Simulation summary

Within DFT (r2SCAN), a (1 1 0) slab of Mg3AuZn2 (space group No. 123) (9.3 Å thick layer) (remark: doubtful: the cells may differ in a second way, such as a distortion that only some of them made, so their differences needn't come from the stated change) is found to have a work function φ of 4.0 eV.
La2PdPtPAsO2 (space group No. 25) was studied in hybrid DFT (HSE06), where its calculated bandgap equals 0.0 eV.
A (1 0 0) slab of Nb2CuSi2 (space group No. 71) (12.8 Å thick layer) was studied in HSE03, where its calculated bandgap equals 0.0 eV.
A Pb dopant on an Ir site in LaIr2B2N (space group No. 139) (1 in every 10 substituted) was studied in PET-OMat-S (machine-learned potential), where its substitutional energy equals 4.2 eV.